{"formula": "V4C2InSn", "sg": "P-6m2", "xc": "r2SCAN", "elastic stiffness c44 [GPa]": 106.8, "Poisson's ratio (Hill)": 0.253, "polycrystalline P-wave velocity [km/s]": 6.227, "S-wave velocity of the polycrystalline material [km/s]": 3.580, "Debye temperature (elastic) [K]": 499.8}
{"formula": "Ba2LaAcO4Br2", "sg": "Amm2", "xc": "r2SCAN", "formation energy from the elements [eV/atom]": -3.22}
{"formula": "C10H6Ga2F4N4", "sg": "C2/m", "case": "ε_[001] = -1.5%, uniaxial", "xc": "r2SCAN+D3(BJ)", "atomic volume [Å3/atom]": 11.7}
{"formula": "Cd3Y4Fe2", "sg": "P2/m", "xc": "PBEsol", "magnetization M [Bohr magnetons per atom]": 0.27}